Simulation summary

| Formula | Space group | Method | Result |
|---|---|---|---|
| LaMgSb2 | P4/nmm | r²SCAN+rVV10 | resistivity times mean free path along worst axis 42.6 ×10⁻¹⁶ Ω m²; spin polarisation of current -1 % |
| Zr4Rh7Ga6 | Im-3m | DFT (r2SCAN) | plasma frequency 3.03 eV; rms Fermi velocity 2.57 ×10⁵ m/s; resistivity times mean free path 14.7 ×10⁻¹⁶ Ω m² |
| Hf2CrPd | P4/mmm | DFT (r2SCAN) | log moment slope with log volume 6.02; hydrostatic bulk modulus 126 GPa |
| Nb4SiSe8 | R3m | DFT (r2SCAN) | theoretical band gap 0.35 eV |